compound; case; theory; remark; ¹¹⁵In nuclear quadrupole coupling constant (C_Q) [MHz]
amorphous In-Zn oxide (In:Zn = 5:1); "In atom (bonded to 5 O; to 4 O without the defect; 3.65 Å from the defect) at an O vacancy (charge +2; the missing O was bonded to 3 In; nearest metals In at 2.5 Å, In at 2.6 Å, In at 2.6 Å, In at 3.4 Å and In at 3.4 Å)"; HSE06 on r²SCAN geometries; "such values missed their lab check, which had only other elements; a learned potential made the glass"; 325